| crystal | system | method | remark | result |
|---|---|---|---|---|
| amorphous Al2O3 with 7.2 OH per nm² | reaction O-H* + MoOCl4 → O-MoOCl3* + HCl at a full inhibitor layer of ethanol (bound by EtOH + OH* → C2H5O* + H2O; 5.4 per nm²), less one molecule per cell,, 1.11 nm² cell, gas at 10 Pa | transition-state theory on rev-vdW-DF2//r²SCAN+rVV10 | not checked against measurements; from a constrained structure, not a true saddle; one patch of a glass that a learned potential made; the slab has a lower form; with estimated vibrations | log10 of the net rate per site in s⁻¹ at 250 °C, ignoring competing reactions -12.4; log10 of the net rate per site in s⁻¹ at 400 °C, ignoring competing reactions -9.8; log10 of the net rate per site in s⁻¹ at 550 °C, ignoring competing reactions -8.1 |
| methylated a-SiO$_{2}$ representing SiOCH, with surface densities of 2.8 nm⁻² for Si-CH$_{3}$ and 1.4 nm⁻² for OH | reaction O-H* + GeCl4 → O-GeCl3* + HCl, surface cell area 1.45 nm², p = 10 Pa | transition-state theory on HSE06-D3(BJ)//r²SCAN+rVV10 | r2SCAN+rVV10 missed its lab check on sticking probabilities; one patch of a glass that a learned potential made; the slab may have a lower form | log10 of the net rate per site in s⁻¹ at 150 °C, ignoring competing reactions -6.8; log10 of the net rate per site in s⁻¹ at 250 °C, ignoring competing reactions -5.6; log10 of the net rate per site in s⁻¹ at 350 °C, ignoring competing reactions -4.8; log10 of the net rate per site in s⁻¹ at 450 °C, ignoring competing reactions -4.1 |
| clean Cu(111) | reaction Ru(EtCp)2 → C14H17Ru* + H* (by C-H scission; Ru(EtCp)2 = bis(ethylcyclopentadienyl)ruthenium) at a full inhibitor layer of 2,2,6,6-tetramethyl-3,5-heptanedione (enol) (bound by Hthd → C11H19O2* + ½ H2; 1.3 per nm²), surface cell area 1.48 nm², p = 10 Pa | transition-state theory on optB88-vdW//r²SCAN+rVV10 | not checked against measurements; assumes that the H is carried off; the inhibitors move aside, over an unknown barrier; with estimated vibrations | log10 of the net rate per site in s⁻¹ at 150 °C, ignoring competing reactions -7.5; log10 of the net rate per site in s⁻¹ at 250 °C, ignoring competing reactions -6.2; log10 of the net rate per site in s⁻¹ at 350 °C, ignoring competing reactions -5.2 |
| H-terminated Si(100)-(2×1), one H per surface dimer atom | reaction PH2(tBu) → PH(tBu)* + H* (opening one of the surface's Si-Si bonds; PH2(tBu) = (tert-butyl)phosphine), surface cell area 1.18 nm², p = 10 Pa | transition-state theory on rev-vdW-DF2//r²SCAN+rVV10 | this method missed its lab check on sticking probabilities; the product can fall back, so it assumes a further step that takes 1 s | log10 of the net rate per site in s⁻¹ at 150 °C, ignoring competing reactions -9.5; log10 of the net rate per site in s⁻¹ at 250 °C, ignoring competing reactions -8.8; log10 of the net rate per site in s⁻¹ at 350 °C, ignoring competing reactions -9.5; log10 of the net rate per site in s⁻¹ at 450 °C, ignoring competing reactions -9.9 |
| hydroxylated monoclinic ZrO2(-111), with 4.5 bridging OH per nm², carrying the product of O-H* + MoO2Cl2 → O-MoO2Cl* + HCl | reaction MoO2Cl* + H2 → MoHOCl(OH)*, 1.33 nm² cell, gas at 10 Pa | transition-state theory on rev-vdW-DF2//r²SCAN+rVV10 | not checked against measurements; the precursor's own reaction is doubtful; the product can fall back, so it assumes a further step that takes 1 s; with estimated vibrations | log10 of the net rate per site in s⁻¹ at 150 °C, ignoring competing reactions -18.8; log10 of the net rate per site in s⁻¹ at 250 °C, ignoring competing reactions -17.4; log10 of the net rate per site in s⁻¹ at 350 °C, ignoring competing reactions -16.5; log10 of the net rate per site in s⁻¹ at 450 °C, ignoring competing reactions -15.8 |
| clean Mo(110) | reaction SiH3(NiPr2) → SiH3* + NiPr2* (SiH3(NiPr2) = (diisopropylamino)silane), surface cell area 1.12 nm², p = 10 Pa | transition-state theory on rev-vdW-DF2//r²SCAN+rVV10 | this method missed its lab check on sticking probabilities; the product can fall back, so it assumes a further step that takes 1 s; with estimated vibrations | log10 of the net rate per site in s⁻¹ at 150 °C, ignoring competing reactions -0.4; log10 of the net rate per site in s⁻¹ at 250 °C, ignoring competing reactions -0.4; log10 of the net rate per site in s⁻¹ at 350 °C, ignoring competing reactions -0.3; log10 of the net rate per site in s⁻¹ at 450 °C, ignoring competing reactions -0.3 |
| amorphous Si$_{3}$N$_{4}$ film surface with NH$_{2}$ and NH site densities of 4.3 and 4.3 nm⁻², respectively | reaction C6H4N3* + H2O → benzotriazole + OH* at a full inhibitor layer of benzotriazole (bound by benzotriazole + NH2* → C6H4N3* + NH3; 3.4 per nm²), surface cell area 1.16 nm², p = 10 Pa | transition-state theory on HSE06-D3(BJ)//r²SCAN+rVV10 | r2SCAN+rVV10 missed its lab check on layers' densities and losses; its edge-sharing tetrahedra may be unusually reactive; one patch of a glass that a learned potential made; the loss may only thin the layer; the saddle covers only part of the step; the slab has a lower form; the top comes before the co-reactant splits | log10 of the net rate per site in s⁻¹ at 150 °C, ignoring competing reactions -15.9; log10 of the net rate per site in s⁻¹ at 250 °C, ignoring competing reactions -12.9; log10 of the net rate per site in s⁻¹ at 350 °C, ignoring competing reactions -10.8; log10 of the net rate per site in s⁻¹ at 450 °C, ignoring competing reactions -9.3 |
| aminated monoclinic HfO2(001), with 3.8 bridging NH2 and 3.8 bridging OH per nm² | reaction NH2* + aniline → NHPh* + NH3, 1.06 nm² cell, gas at 10 Pa | transition-state theory on r²SCAN+rVV10 | this method missed its lab check on sticking probabilities; the slab has a lower form | log10 of the net rate per site in s⁻¹ at 150 °C, ignoring competing reactions 1.0; log10 of the net rate per site in s⁻¹ at 250 °C, ignoring competing reactions 0.7; log10 of the net rate per site in s⁻¹ at 350 °C, ignoring competing reactions 0.5; log10 of the net rate per site in s⁻¹ at 450 °C, ignoring competing reactions 0.4 |
| amorphous Ta$_{2}$O$_{5}$ surface bearing 4.7 OH groups per nm² | reaction C4H12NOSi* + H2 → C4H13NOSi + H* at a full inhibitor layer of bis(dimethylamino)dimethylsilane (bound by SiMe2(NMe2)2 + H* → SiC4H12N* + C2H7N; 3.1 per nm²), surface cell area 1.27 nm², p = 10 Pa | transition-state theory on r²SCAN+rVV10 | this method missed its lab check on layers' densities and losses; an unconfirmed saddle; one patch of a glass that a learned potential made; the loss may only thin the layer; the slab has a lower form; with estimated vibrations | log10 of the net rate per site in s⁻¹ at 150 °C, ignoring competing reactions -18.0; log10 of the net rate per site in s⁻¹ at 250 °C, ignoring competing reactions -13.2; log10 of the net rate per site in s⁻¹ at 350 °C, ignoring competing reactions -10.3; log10 of the net rate per site in s⁻¹ at 450 °C, ignoring competing reactions -8.2 |
| clean W(110) | reaction HfCl4 → HfCl3* + Cl* at a full inhibitor layer of acetylacetone (enol) (bound by Hacac → C5H7O2* + ½ H2; 2.7 per nm²), less one molecule per cell,, surface cell area 1.48 nm², p = 10 Pa | transition-state theory on optB88-vdW//r²SCAN+rVV10 | not checked against measurements; the product can fall back, so it assumes a further step that takes 1 s; with estimated vibrations | log10 of the net rate per site in s⁻¹ at 150 °C, ignoring competing reactions -1.2; log10 of the net rate per site in s⁻¹ at 250 °C, ignoring competing reactions -0.9; log10 of the net rate per site in s⁻¹ at 350 °C, ignoring competing reactions -0.7 |
| bare Ru(0001) | reaction MoOF4 → MoF4* + O*, 1.01 nm² cell, gas at 10 Pa | transition-state theory on optB88-vdW//r²SCAN+rVV10 | r2SCAN+rVV10 missed its lab check on sticking probabilities; a lower path may exist; a structure isn't fully relaxed; an unconfirmed saddle; its electronic state is in doubt; the adsorbed molecule has a nearly broken bond; the product can fall back, so it assumes a further step that takes 1 s; with estimated vibrations | log10 of the net rate per site in s⁻¹ at 150 °C, ignoring competing reactions -2.0; log10 of the net rate per site in s⁻¹ at 250 °C, ignoring competing reactions -1.5; log10 of the net rate per site in s⁻¹ at 350 °C, ignoring competing reactions -1.2; log10 of the net rate per site in s⁻¹ at 450 °C, ignoring competing reactions -1.8 |
| amorphous TiO$_{2}$ surface bearing 4.1 OH groups per nm² | reaction MoOF4 → MoOF3* + F*, surface cell area 1.46 nm², p = 10 Pa | transition-state theory on ωB97M-V//r²SCAN+rVV10 | r2SCAN+rVV10 missed its lab check on sticking probabilities; a lower path may exist; one patch of a glass that a learned potential made; the product can fall back, so it assumes a further step that takes 1 s; with estimated vibrations | log10 of the net rate per site in s⁻¹ at 150 °C, ignoring competing reactions -0.3; log10 of the net rate per site in s⁻¹ at 250 °C, ignoring competing reactions -1.5; log10 of the net rate per site in s⁻¹ at 350 °C, ignoring competing reactions -3.5; log10 of the net rate per site in s⁻¹ at 450 °C, ignoring competing reactions -4.9 |
| amorphous WO$_{3}$ slab with a surface OH density of 4.1 per nm², modeling the native oxide on tungsten | reaction OH* + BuPO3H2 → O2P(OH)Bu* + H2O (BuPO3H2 = butylphosphonic acid), surface cell area 1.46 nm², p = 10 Pa | transition-state theory on rev-vdW-DF2//r²SCAN+rVV10 | this method missed its lab check on sticking probabilities; an upper limit; from a constrained structure, not a true saddle; one patch of a glass that a learned potential made; with estimated vibrations | log10 of the net rate per site in s⁻¹ at 150 °C, ignoring competing reactions -1.5; log10 of the net rate per site in s⁻¹ at 250 °C, ignoring competing reactions 0.5; log10 of the net rate per site in s⁻¹ at 350 °C, ignoring competing reactions -0.1; log10 of the net rate per site in s⁻¹ at 450 °C, ignoring competing reactions -0.6 |
| OH-covered Cu$_{2}$O(100) (5.6 bridging OH per nm²), a model for native Cu oxide | reaction O-[C3H9Si]* + MoCl5 → O-MoCl4* + [C3H9Si]Cl at a full inhibitor layer of (dimethylamino)trimethylsilane (bound by SiMe3(NMe2) + H* → SiC3H9* + C2H7N; 2.8 per nm²), less one molecule per cell,, surface cell area 1.43 nm², p = 10 Pa | transition-state theory on rev-vdW-DF2//r²SCAN+rVV10 | not checked against measurements; an unconfirmed saddle; other bonds change too; with estimated vibrations | log10 of the net rate per site in s⁻¹ at 250 °C, ignoring competing reactions -6.3; log10 of the net rate per site in s⁻¹ at 400 °C, ignoring competing reactions -3.3; log10 of the net rate per site in s⁻¹ at 550 °C, ignoring competing reactions -2.6 |